Calculated properties

HSE06 on r2SCAN geometries predicts that an O atom (neighbours Ga at 1.82 Å (which has 3 O), In at 2.12 Å (5 O), In at 2.43 Å (6 O); 3.49 Å from the defect) at an O vacancy holding one H (charge 0; as H on metal; the missing O was bonded to 2 In, 1 Ga and 1 Zn; nearest metals Zn at 1.9 Å, Ga at 1.9 Å, In at 2.0 Å, In at 2.4 Å and Zn at 3.2 Å) in amorphous InGaZnO₄ quenched at 3 K/ps (remark: not checked against measurements; a learned potential made the glass; it may ionize in a larger cell; this form is never the stable one in HSE06) has an isotropic ¹⁷O hyperfine coupling of -40.0 MHz, a principal ¹⁷O hyperfine value (smallest in size) of -23.6 MHz, a principal ¹⁷O hyperfine value (middle in size) of -24.9 MHz and a principal ¹⁷O hyperfine value (largest in size) of -71.5 MHz.
LAK on r2SCAN geometries gives an O atom (neighbours Ga at 1.90 Å (which has 4 O), Ga at 1.92 Å (4 O), Zn at 2.01 Å (4 O); 2.64 Å from the defect) at an O vacancy (charge +1; the missing O was bonded to 3 Ga; nearest metals Ga at 1.7 Å, Ga at 1.7 Å, Ga at 1.9 Å, Ga at 3.2 Å and Zn at 3.3 Å) in amorphous Ga-Zn oxide (Ga:Zn = 5:1) (remark: not checked against measurements; a learned potential made the glass; this form is never the stable one in HSE06) an isotropic ¹⁷O hyperfine coupling of -183 MHz, a principal ¹⁷O hyperfine value (smallest in size) of -167 MHz, a principal ¹⁷O hyperfine value (middle in size) of -168 MHz and a principal ¹⁷O hyperfine value (largest in size) of -213 MHz.